V_S near the a-Al2O3/1L-MoS2 interface, 1.5 Å into the monolayer MoS2 from interface 1, total charge 0, reaction: the S vacancy + H2 → 2 H on its cations
functional: HSE06+D3(BJ) + transition-state theory with a kT/h prefactor
remark: one path at one site in one model; a lower spin state wasn't relaxed; not checked against measurements
log10(k_forward [s⁻¹]), ZPE included, at 125 °C: 6.0
log10(k_forward [s⁻¹]), ZPE included, at 400 °C: 9.1
zero-point-corrected log10 of the reverse reaction rate in s⁻¹ at 125 °C: -0.1
zero-point-corrected log10 of the reverse reaction rate in s⁻¹ at 400 °C: 5.4

monoclinic hafnium oxide, N interstitial
functional: r2SCAN with HSE06 band edges
remark: a lower state may be missing; the guest may have taken a host atom's site; a further charge may be stable
lowest stable charge state: -3 e

anatase TiO2(001) ALD starting surface with 4.7 terminal hydroxyls (OH) per nm², reaction (O)2TiCl2* + H2O → (O)2TiCl(OH)* + HCl (co-reactant's ligand exchange; following O-H* + TiCl4 → O-TiCl3* + HCl and then O-H* + O-TiCl3* → (O)2TiCl2* + HCl; the grafted Ti is bonded to two O of the surface), 1.28 nm² slab cell
functional: r2SCAN+rVV10
r(Ti-O), bond formed, in the product geometry: 1.81 Å

Si–Si bond rupture in aqueous medium with HF as the etching species (silicon represented by the cluster Si(OH)3–SiH3), microsolvated by 3 extra waters, 1 mol/L etchant, associative route
functional: PBE0-D3(BJ)/SMD//B3LYP-D4
remark: this method missed its lab check
reactant-complex free energy at 25 °C, referenced to the free reactants: 12.4 kJ/mol
ΔG‡(TS1) relative to separated reactants (Si–F formation + 2 H transfers, 25 °C): 51.9 kJ/mol
ΔG(INT) vs. separated reactants (adduct, 25 °C): 36.8 kJ/mol
ΔG(TS2) vs. separated reactants (Si–Si cleavage, 3 H transfers, 25 °C): 73.0 kJ/mol
Gibbs free energy of the product complex relative to the separated reactants at 25 °C: -100.8 kJ/mol